Computed values

Calculations on a neutral Cs interstitial in Cs2Hg3Se4 [C2/m] (36-atom cell) with DFT-r2SCAN (remark: doubtful: the moment doesn't fit the electron count, so bands are partly filled on this k-mesh) yield a net magnetic moment of the simulation cell (spin only) of 0.750 Bohr magnetons and a largest single-site spin moment (m_max) of 0.162 Bohr magnetons. Calculations on the (11-20) surface of RbLiPdF6 [P312, no. 149] (5.2 Å thick film) with DFT-PBEsol yield an electron affinity of 6.59 eV. Calculations on Rb incorporated on the Sr sublattice (12-fold site) in Ruddlesden–Popper Sr3Ti2O7 [I4/mmm, no. 139] (1 out of 6) with DFT-r2SCAN yield a unit-cell edge length a of 3.934 Å, a cell length c of 20.41 Å, an average distance from the dopant site to its 12 nearest neighbors of 2.822 Å and a change in average atomic volume of 1.459 %. With r²SCAN+D4, we obtain for Sb incorporated on the Te sublattice in KAuTe [P6_3/mmc, no. 194] (1 out of 8) (remark: doubtful) a net magnetic moment of the simulation cell (spin only) of 0.312 Bohr magnetons and a largest single-site spin moment (m_max) of 0.035 Bohr magnetons. Calculations on a neutral vacant Y site in Y2Co3Ge [P6_3/mmc, no. 194] (periodic cell with 36 atoms) with optB86b-vdW (remark: doubtful) yield an electronic DOS in a window of about ±0.4 eV centered on the Fermi energy of 1.057 states/eV per atom, a net magnetic moment of the simulation cell (spin only) of 0.040 Bohr magnetons and a largest single-site spin moment (m_max) of 0.877 Bohr magnetons. With DFT-HSE06, we obtain for neutral He in an interstitial position in Hf4GePN2 [P-6m2, no. 187] (periodic cell with 32 atoms) an electronic DOS in a window of about ±0.4 eV centered on the Fermi energy of 0.252 states/eV per atom. Calculations on the (100) surface of LaAg2Si2 [I4/mmm, no. 139] (8.5 Å thick film) with DFT-PBEsol yield a specific surface energy of 1.47 J m⁻². With DFT-r2SCAN, we obtain for the (10-11) surface of Y3Se2 [R-3c, no. 167] (11.3 Å thick film) a specific surface energy of 0.85 J m⁻². With DFT-PBEsol, we obtain for the (11-20) surface of MnHgSe2 [R-3m, no. 166] (10.0 Å thick film) an electronic DOS in a window of about ±0.2 eV centered on the Fermi energy of 0.466 states/eV per atom, a spin polarisation of the electronic states near the Fermi level of 22.08 % and a largest single-site spin moment (m_max) of 2.645 Bohr magnetons. Calculations on a sheet of ZrTiSnS6 with r²SCAN+rVV10 yield a calculated largest E_g near the Fermi energy of 0.830 eV and a calculated electronic gap between occupied and empty levels of 0.830 eV. Calculations on Pt incorporated on the Mo sublattice in γ-MoC (1 out of 18) with DFT-r2SCAN yield an electronic DOS in a window of about ±0.4 eV centered on the Fermi energy of 0.255 states/eV per atom. With HSEsol, we obtain for the (100) surface of ordered GaAs0.4Sb0.6 [I-4m2, no. 119] (6.3 Å thick film) a calculated lowest direct band-gap energy E_dir of 0.791 eV. With DFT (LDA), we obtain for the (101) surface of rutile VO2 (11.9 Å thick film) a vacuum work function of 5.33 eV. In the lab, VO2 (P21/c) shows a work function of 4.81 eV. Calculations on the (001) surface of Nb6WMo5 [Immm, no. 71] (6.8 Å thick film) with DFT (LDA) yield an electronic DOS in a window of about ±0.2 eV centered on the Fermi energy of 1.219 states/eV per atom. With DFT-PBEsol, we obtain for the (100) surface of Sr2MnTeO6 [I4/m, no. 87] (8.4 Å thick film) (remark: not the ground state) a vacuum work function of 4.69 eV. Calculations on ordered La4As2.5P0.5 [I-4, no. 82] with DFT-PBEsol yield an electronic DOS in a window of about ±0.4 eV centered on the Fermi energy of 0.824 states/eV per atom.